First-principles data

Crystal & Space group & System & Theory & Volume per atom [Å3/atom] \\
\hline
cubic Zr$_3$ScS$_4$ (zirconium scandium sulfide) & Pm-3m & - & optPBE-vdW & 18.1 \\
monoclinic SrSbO$_3$ & C2/m & - & DFT-PBEsol & 14.3 \\
Ga3AlAs3Sb & R3m & -1.2% biaxial strain in the (0001) plane & N12 & 23.5 \\
orthorhombic Ti$_5$In$_3$ intermetallic & Cmmm & - & HISS & 18.4 \\